First-principles data

| compound | symmetry | system | method | remark | result | experimental value |
|---|---|---|---|---|---|---|
| Ru2Ni2Cu3 | R3m, #160 | - | PBEsol | - | average DOS within approximately ±0.2 eV of the Fermi level 1.022 states/eV per atom | - |
| zinc aluminum selenide(101) | I-42m, #121 | 9.7 Å thin film | PBEsol | - | ionization potential 5.95 eV | - |
| LaYNiCu | Amm2 | (110) surface, 8.5 Å film | r²SCAN | - | E_surf 0.95 J/m^2 | - |
| Cs2PdH2 | Pnnm | (001) surface, 16.3 Å film | optB88-vdW | - | calculated band-gap energy 1.51 eV | - |
| Mn2FeAl3(110) | P4/mmm, #123 | 6.0 Å thin film | vdW-DF | - | net spin moment 1.13 Bohr magnetons per atom | - |
| Ta2VFe(110) | Fm-3m, #225 | 8.7 Å thin film | r²SCAN | - | nearest-neighbor distance averaged over all atoms 2.574 angstrom; slab thickness between the outermost nuclei 6.643 angstrom; shortest interatomic distance d_min 2.480 angstrom | - |
| D022 TaAl3 | I4/mmm | - | r²SCAN | - | length of lattice vector a 3.836 angstrom; lattice parameter c 8.506 angstrom | a = 3.84, c = 8.56 Å (DO22) |
| Sc4AgCu2Ga | R-3m, #166 | - | PBEsol | - | calculated band-gap energy 0.00 eV | - |
| Zr6Ga2Al | - | (10-10) thin film, ~13 Å thick, indexed on the ordered crystal's axes, outermost Ga replaced by Zn | LDA | - | average DOS within approximately ±0.2 eV of the Fermi level 1.468 states/eV per atom | - |
| SnSi4C2Ge3 | Cm, #8 | neutral antisite germanium on the carbon sublattice, 30-site supercell, all Δμ = 0 relative to the elemental phases | optPBE-vdW | doubtful: it includes the strain energy of another functional's geometry | formation energy E_f 0.02 eV | - |
| Fr2VBr6 | Fm-3m, #225 | gallium-for-vanadium substitution, 1-in-4 replacement | PBEsol | - | substitutional energy 0.96 eV | - |
| 1T-SnSe2 | P-3m1 | Zn substituting for Sn, 1 in 9 | r2SCAN+rVV10 | - | length of lattice vector a 3.827 angstrom; lattice parameter c 5.990 angstrom; mean dopant-site bond length (CN = 6) 2.662 angstrom; atomic volume change ΔΩ/Ω0 -4.029 % | - |
| nickel orthovanadate | Cmce, #64 | lithium-for-vanadium substitution, 1-in-4 replacement | r2SCAN+rVV10 | - | total spin moment per cell 10 μ_B; maximum spin magnetic moment on a single atom 1.627 μ_B | - |
| YAu2Al3 | P6/mmm, #191 | tin-for-aluminum substitution, 1-in-18 replacement | HSE06 | - | average DOS within approximately ±0.4 eV of the Fermi level 0.251 states/eV per atom | - |
| Ca2PbBr6(10-10) | P-31m, #162 | 12.6 Å thin film | HSE12 | - | electron affinity χ 2.37 eV | - |
| MnPd2Ga | P4/mmm, #123 | neutral manganese monovacancy, cell size N_atoms = 32 | PBEsol | - | average outward movement of the atoms coordinating the defect site -0.034 angstrom; maximum atomic displacement in the host lattice 0.092 angstrom | - |